DFT results

Within r2SCAN+rVV10, UH4I5 in I4, #79 is found to have an energy above hull of 64 meV/atom, a cohesive energy of 2.74 eV/atom, a density of 4.14 g/cm³ and a formation energy with spin-orbit coupling of -0.484 eV/atom.